DFT results

DFT (r2SCAN) predicts that Ba4Cu3 [C2/m] has a density of states N(E) averaged over approximately EF ± 0.4 eV of 0.825 states/eV per atom, a Voigt–Reuss–Hill shear modulus of 8.58 GPa, an E_VRH of 21.97 GPa, a Poisson's ratio (Voigt–Reuss–Hill average) of 0.280, a longitudinal acoustic velocity (polycrystalline average) of 2.470 km/s and a S-wave velocity of the polycrystalline material of 1.365 km/s.

DFT (r2SCAN) gives Y2Pt2In (100) [P4/mbm] (11.5 Å thick layer) an average nearest-neighbor distance of 2.863 Å, a slab thickness between the outermost nuclei of 10.14 Å and a smallest interatomic separation of 2.802 Å.

DFT-PBEsol gives a V_P[0] center (site 4 of 5) in In3Al3P5As [P1] (24-atom supercell, elemental reference states) a formation energy of 3.01 eV.

r2SCAN-L gives Ru2PtGa4 [I4/mmm] a density of states N(E) averaged over approximately EF ± 0.4 eV of 0.413 states/eV per atom.

HISS gives a neutral P vacancy (9-fold site) in MnPdP [P31m] (27-atom cell) a density of states N(E) averaged over approximately EF ± 0.4 eV of 0.284 states/eV per atom, a spin polarization near the Fermi level of 6.94 %, a total spin moment per cell of 35.2 Bohr magnetons and a highest spin moment of any atom of 4.085 Bohr magnetons.

DFT-PBEsol gives Te substituting for S in K2MoO2S2 [C2/c] (1 in 8) an energy of substitution of 1.15 eV.

hybrid DFT (HSE06) gives Mg4AgGa5 (101) [P4/mmm] (6.0 Å thick layer) (remark: doubtful: it includes the strain energy of another functional's geometry) a γ_surf of 0.66 J m⁻².

DFT (LDA) predicts that TaNbCr2Mo8 [C2/m] (remark: doubtful: it includes the strain energy of another functional's geometry) has an excess enthalpy over a mechanical mixture of Cmmm NbCrMo4 and Cmmm TaCrMo4 of -0.093 meV/atom.

MACE-MPA-0 (machine-learned potential) predicts that ScTa2Ga4 [I4/mmm] has a Voigt–Reuss–Hill shear modulus of 60.13 GPa, an E_VRH of 155.2 GPa, an elastic constant C11 of 186.4 GPa, an elastic constant C12 of 106.2 GPa, an elastic constant C13 of 76.56 GPa and an elastic constant C33 of 219.6 GPa.

DFT (r2SCAN) predicts that an Au_Cu center in CaCu3Ir4O12 [Im-3] (sublattice concentration 1/6) has an energy of substitution of 1.64 eV.

HISS predicts that La5Ga4Al (101) [P4/mmm] (10.9 Å thick layer) has a density of states N(E) averaged over approximately EF ± 0.2 eV of 0.520 states/eV per atom.

DFT (r2SCAN) predicts that Ni3In2 [P63/mmc] has a density of states N(E) averaged over approximately EF ± 0.4 eV of 0.556 states/eV per atom.

DFT-PBEsol gives Zr4GaPN2 [P-6m2] a V/N of 15.3 A^3/atom.

vdW-DF2 predicts that Li2PdBr6 [P-31m] (remark: doubtful) has a hole effective mass (harmonic mean over directions) of 1.371 mₑ.

DFT-PBEsol gives a Se_Ir center in rutile IrO2 (with 12.5% selenium) a density of states N(E) averaged over approximately EF ± 0.4 eV of 0.462 states/eV per atom.

DFT (r2SCAN) predicts that Ba2Y2Ge2O (100) [I4/mmm] (11.6 Å thick layer) has a work function of 2.89 eV.

DFT (r2SCAN) gives Mg3La3AuIn2 [P-62m] a V/N of 27.7 A^3/atom.

DFT (r2SCAN) gives a Te_S center (site 1 of 2) in Sc4S3 [Cmmm] (sublattice concentration 1/12) a lattice parameter along the a axis of 7.283 Å, a lattice parameter b of 10.26 Å, a length of lattice vector c of 3.678 Å, an average distance from the dopant site to its 6 nearest neighbors of 2.837 Å and a volume change per atom of 2.503 %.

DFT-PBEsol gives a V_Pd[0] center (site 3 of 3) in La2Pd4Ga3Si [C222] (30-atom supercell, elemental reference states) a formation energy of 1.95 eV.

MS1 predicts that V2Mo [Fd-3m] has a density of states N(E) averaged over approximately EF ± 0.4 eV of 0.787 states/eV per atom.

hybrid DFT (HSE06) gives a neutral Pd vacancy (8-fold site) in MgTi2Pd4Zn [R-3m] (32-atom cell, from the pure elements) (remark: doubtful: it includes the strain energy of another functional's geometry) a formation energy of 2.05 eV.

DFT (r2SCAN) gives a v_V[0] center in ScVF6 [Fm-3m] (32-atom supercell) (remark: doubtful: the run may have ended in a false, metastable or unconverged electronic or spin state) a density of states N(E) averaged over approximately EF ± 0.4 eV of 0.474 states/eV per atom and a spin polarization near the Fermi level of 64.90 %.

DFT-PBEsol gives NbSn2 (001) [I4/mmm] (13.9 Å thick layer) a density of states N(E) averaged over approximately EF ± 0.2 eV of 0.534 states/eV per atom.

N12-SX gives a 2D form of Ge2PtSe2Te2 a valence band maximum below the vacuum level of 5.75 eV.